Computed values

Calculations on a pair made of an O interstitial and a H interstitial in 4H-SiC (net spin 1 μB at charge 0 and 0 μB at charge -1, in a metastable form at charge 0) with DD-r2SCAN (remark: one charge is never the lowest (negative U); such barriers missed their lab check, and real ones can be far lower) yield a classical electron-capture energy barrier from the crossing of the configuration-coordinate curves, initial charge 0 of 1.07 eV, a Marcus barrier for electron capture in charge state 0 of 1.80 eV and a Marcus barrier for hole capture in charge state -1 of 0.02 eV. Calculations on Cu in place of one Ti atom 4.2 Å below the TiN(100) surface with rev-vdW-DF2 (remark: this method missed its lab check on pure metals) yield a Cu-for-Ti substitution energy vs. solid copper and titanium of 4.77 eV. With hybrid DFT (HSE06), we obtain for a pair made of a Li interstitial and O-site C in alpha-quartz SiO₂ (No. 154) (net spin 0 μB at charge +3 and 1 μB at charge +2) (remark: the same atoms are lower as another defect; one charge is never the lowest (negative U); the pair isn't bound at some charges; an unsure charge correction) a total mass-weighted distortion ΔQ (+3/+2) of 1.69 amu^½ Å and a maximum ionic displacement between the +3 and +2 charge states of 0.16 Å. Calculations on F on O's site in amorphous Ga-Zn oxide (Ga:Zn = 1:2) (at an O site originally bonded to Zn at 1.95 Å, Zn at 1.97 Å, Zn at 2.00 Å, Zn at 2.02 Å) with HISS (remark: a learned potential made the glass; not checked against measurements; one site in one model; includes a lasting rearrangement of the glass) yield a reaction energy ΔE for V_O (charge 0) + ½F₂ → filled site (charge +1) with EF at the conduction band minimum (negative if favourable) of -5.24 eV and a reaction energy ΔE for V_O (charge +2) + ½F₂ → filled site (charge +1) with EF at the conduction band minimum (negative if favourable) of -6.47 eV. With PBE0-D3(BJ) on r2SCAN+rVV10 geometries, we obtain for one Ne atom in TiSi₂O₆ in the amorphous state (at one cell's lowest site, centred 2.91 Å from the nearest atom of the undisturbed glass, closest contact Ne to O 3.11 Å) (remark: not checked against measurements; a learned potential made the glass; bonds of the glass change; counted from a lower form of the glass) a dissolution energy (referenced to the free gas, negative if favorable) of -0.10 eV. With DFT (r2SCAN), we obtain for an O atom (neighbours Zn at 1.98 Å (which has 4 O), In at 2.12 Å (5 O), In at 2.21 Å (4 O); 3.75 Å from the defect) at an O vacancy holding one H (charge -1; as H on metal; the missing O was bonded to 3 In and 1 Zn; nearest metals In at 2.2 Å, In at 2.2 Å, Zn at 2.3 Å, In at 2.3 Å and In at 3.1 Å) in amorphous In-Zn oxide (In:Zn = 1:2) (remark: such values missed their lab check; a learned potential made the glass; it may ionize in a larger cell; metals trap two of the electrons, and in HSE06 such forms are almost never as stable as charge +1; the sign means little, as η is near 1) a ¹⁷O C_Q of 4.34 MHz and an EFG tensor asymmetry of 0.71. With harmonic transition-state theory on optB88-vdW//rev-vdW-DF2, we obtain for Cl loss from Al(CH₃)₂Cl* to give Al(CH₃)₂* and Cl* on the Al-terminated (110) facet of Al₃Ta already carrying 17.9 Ta adatoms per nm² (1.4 nm² cell) (remark: the same calculation in rev-vdW-DF2 missed its lab check on clean surfaces' barriers; a bond is so stretched that an adsorbate may be little more than its pieces; an adsorbed state may be short-lived; it may split as it lands; no saddle was found on the path; may be too fast, as any rise to the separated fragments isn't counted) a base-10 logarithm of the forward reaction rate constant in s⁻¹ at 200 °C of 10.6, a base-10 logarithm of the forward reaction rate constant in s⁻¹ at 300 °C of 11.2 and a base-10 logarithm of the forward reaction rate constant in s⁻¹ at 400 °C of 11.6. Calculations on a single In adatom on Au(111) with transition-state theory on RPBE with r2SCAN+rVV10's prefactor (remark: the same calculation in r2SCAN+rVV10 missed its lab check on barriers; the prefactor is assumed, and may be tenfold off) yield an exchange frequency per pathway with a surface atom at 25 °C of 40000 s⁻¹, an exchange frequency per pathway with a surface atom at 100 °C of 1.2e+06 s⁻¹, an exchange frequency per pathway with a surface atom at 250 °C of 6.2e+07 s⁻¹ and an exchange frequency per pathway with a surface atom at 400 °C of 5.4e+08 s⁻¹. Calculations on gaseous CHClBr (name: bromochloromethyl radical) with binary-encounter-Bethe (BEB) theory on G0W0 levels//ωB97X-D3(BJ) (remark: not checked against measurements) yield a total EI cross section (70 eV) of 9.98 Å², a total EI cross section (100 eV) of 9.48 Å², a total EI cross section (200 eV) of 7.23 Å², a total EI cross section (500 eV) of 4.11 Å² and a total EI cross section (1000 eV) of 2.45 Å². With ωB97X-D3(BJ), we obtain for the gas-phase abstraction Cu(Me-amd) + NH₂ → Cu(CH₃NC(CH₃)NCH₂) + NH₃ (Me-amd: N,N'-dimethylacetamidinate) a partial atomic charge (Hirshfeld) on Cu in product 1 of 0.34 e, a new N–H bond length in the second product of 1.01 Å, a second-product Mayer bond order for the newly created N–H bond of 1.00 and a Hirshfeld atomic charge of N in the second reaction product of -0.33 e. With r2SCAN on HSE06 geometries, we obtain for Zr-site Y in HfZrO₄ (No. 7) (polar orthorhombic phase, Hf and Zr in alternate (001) planes, charge +1, spin 1, about C1 symmetry) (remark: a lower, rearranged state exists) a total hafnium spin population of -0.04 electrons, a total oxygen spin population of 2.08 electrons, a total yttrium spin population of -0.01 electrons and a total zirconium spin population of -0.03 electrons. With DFT (r2SCAN), we obtain for an O atom (bonded to 3 Ga; 3.27 Å from the defect) at an O vacancy holding one H (charge -1; as H on metal; the missing O was bonded to 2 Ga and 1 Zn; nearest metals Ga at 1.6 Å, Ga at 1.6 Å, Zn at 2.3 Å, Ga at 2.9 Å and Ga at 3.1 Å) in a-GaZnO (Ga:Zn = 5:1) (remark: such values missed their lab check; a learned potential made the glass; metals trap two of the electrons) a ¹⁷O C_Q of 5.58 MHz and an EFG tensor asymmetry of 0.55. With hybrid DFT (HSE06), we obtain for Cl at an interstitial site in amorphous In-Ga-Zn oxide (In:Ga:Zn = 5:1:6 at. ratio) (mean over sites, Fermi level at the conduction band minimum, against ½Cl2) (remark: a learned potential made the glass; not checked against measurements) a defect formation energy E^f[X^q] for q = -1 of -0.54 eV. With optB88-vdW//rev-vdW-DF2, we obtain for the reaction BH3* → BH2* + H* on Ru(0001) precovered with 11.8 O per nm² (1.02 nm² cell) (remark: the same calculation in rev-vdW-DF2 missed its lab check on clean surfaces' barriers; any barrier to entering the layer is left out) a transition-state level on the energy profile, with the gas-phase reactant as zero of -1.07 eV. With r2SCAN on HSE06 geometries, we obtain for a pair made of a F interstitial and O-site Cl in monoclinic ZrO₂ (charge -1, spin 1/2, on the O site with 3 Zr at a mean 2.09 Å, about C1 symmetry, nucleus: O with 4 Zr at 2.13 to 2.23 Å, 2.17 Å from the atom with the most spin) a nuclear quadrupole coupling constant of ¹⁷O of -0.90 MHz and a net spin within the atom's Voronoi cell of 0.034 electrons. With HSE06-D3(BJ)//r2SCAN+rVV10, we obtain for the reaction SiHCl3(g) → SiCl3* + H* (dissociative adsorption) at the two atoms of one dimer (bare Ge and bare Ge) on Cl-terminated Ge(001)-(2×1) except at the reaction site (2.56 nm² cell) (remark: not checked against measurements) an E_ads before reaction (negative = bound) of -0.82 eV and a reaction energy relative to the separated reactants of -1.75 eV. Calculations on an O atom (neighbours Ga at 1.86 Å (which has 3 O), Zn at 1.96 Å (4 O), Zn at 2.09 Å (5 O), Zn at 2.10 Å (4 O); 3.26 Å from the defect) at an O vacancy with one H 3.4 Å away (charge 0; as H on metal; the missing O was bonded to 2 Ga and 1 Zn; the metals nearest to the vacant site are Ga at 1.3 Å, Ga at 2.0 Å, Zn at 2.6 Å, Zn at 3.1 Å and Zn at 3.4 Å) in In-Ga-Zn oxide (amorphous, 1:1:2 metal atomic ratio) with DFT (r2SCAN) (remark: a learned potential made the glass; this form is never the stable one in HSE06) yield a s-orbital spin population in the atom's PAW sphere of 0.003 electrons and a p contribution to the atom's net spin in its projector augmented-wave (PAW) sphere of 0.059 electrons. Calculations on a freestanding 0.87 nm (111) film of orthorhombic TiSi₂ (No. 70) (with a the shortest axis and c the longest, 14 atomic layers, both faces Si-terminated and cut 0.28 Å above the next Si layer, with 4.4 O atoms/nm² adsorbed in an ordered layer on the top face) with RPBE on rescaled r2SCAN geometries (remark: not checked against measurements; partly reconstructed from the ideal cut; for the clean film: partly reconstructed from the ideal cut) yield a surface binding energy per adsorbed O atom with respect to ½ O₂ (negative if favourable, not ZPE-corrected) of -3.43 eV. Calculations on Zn on Hf's site near the interface of amorphous HfO2 on amorphous InGa3Zn2O8 (0.9 Å into the amorphous HfO2 from interface 2, at a site bonded to 6 O) with HISS (remark: one site in one model; involves a charge at which the stack's own anions bond to each other; the same calculation in HSE06 missed its lab check) yield an ε(0/-2) − E_VBM, a-InGa₃Zn₂O₈ of 2.25 eV. With RPBE//r2SCAN+rVV10, we obtain for the reaction PH2C(CH3)3(g) → PHC(CH3)3* + H* (dissociative adsorption) at the two atoms of one dimer (bare As and bare As) on clean AlAs(001)-c(4×4)β (the dimer is the middle one of its block, 1.28 nm² cell) (remark: r2SCAN+rVV10 missed its lab check on barriers) a barrier height ΔE‡ referenced to the adsorbed reactant state of 1.90 eV, a transition state energy ETS referenced to the non-interacting reactants of 2.07 eV and an effective activation barrier E_eff (maximum height of any state above any preceding state) of 2.07 eV. With transition-state theory on r2SCAN+rVV10, we obtain for Pb adatom (single, isolated) on monolayer h-BN (remark: this method missed its lab check on barriers) a single-path hopping rate in the most favorable direction at 25 °C of 3.5e+09 s⁻¹, a single-path hopping rate in the most favorable direction at 100 °C of 1.2e+10 s⁻¹ and a single-path hopping rate in the most favorable direction at 250 °C of 4.9e+10 s⁻¹. Calculations on niobium at the coincidence interface joining Ru(0001) to bcc Ta(110) (one solute atom per 0.76 nm², matched at 6:5 surface cells, rotated by 19.5°, Ta strained by 0.2% and -1.8%) with RPBE (remark: the same calculation in r2SCAN missed its lab check; an idealized interface, with no sites tried inside the Ta; the conductor would break within itself first) yield a free-surface minus interface segregation energy per solute atom (Rice-Wang, negative = embrittling), with the solute on the Ru fracture surface of -0.17 eV. With hybrid DFT (HSE06), we obtain for the H interstitial near the interfaces of a Hf₀.₅Zr₀.₅O₂/SiO₂/Si(001) gate stack (0.7 Å into the amorphous SiO2 from interface 2, the first interface of SiO2 with Hf0.5Zr0.5O2, bonded to 1 O at charge +1, bonded to 1 Si at charge -1) (remark: one site in one model; its depth differs with its charge) a M_tot (spin) for charge state -1 of 0.00 μB, a nearest-neighbor distance of the H atom, to Si, charge state -1 of 1.466 Å and an IAO-based partial atomic charge on H at total charge -1 of -0.20 e. Calculations on a pair made of In-site Zn and In-site Mo in bixbyite In₂O₃ (No. 206) (charge +2, on the In site with 6 O at 2.13 to 2.23 Å, atom: Zn with 4 O at 1.96 to 2.14 Å, part of the defect) with HSE06 ΔSCF on r2SCAN geometries (remark: such values missed their lab check, which had only other elements) yield a ΔEB(Zn 2p) relative to Zn_In (q = -1) of 1.39 eV.